Simulation summary

Within r²SCAN, Cs₂C₂O₄ (dicesium oxalate) [P2₁/c] is found to have a nearest neighbours (C–O) of 1.26 Å and a nearest neighbours (Cs–O) of 3.08 Å.
Within r2SCAN shifted to the HSE06 gap + SOC, Tl3Mg2SbS6 [C2/m] is found to have a refractive index at 589 nm (at 7° from a) of 3.09, a refractive index at 589 nm (nearly perpendicular to the ab plane) of 3.27 and a refractive index at 589 nm (along b) of 3.19.
Sr₂LaPd₄Ge₄ [Immm] was studied in r²SCAN, where its absorption of a small sphere in water (400 to 700 nm) equals 27 μm²/μm³ and its absorption of a small sphere in water (700 to 1350 nm) equals 7.9 μm²/μm³.
YAu₂ZnGa [I4̄m2] was studied in r²SCAN, where its permittivity at 633 nm (ε1) equals -8.4 and its permittivity at 633 nm (ε2) equals 12.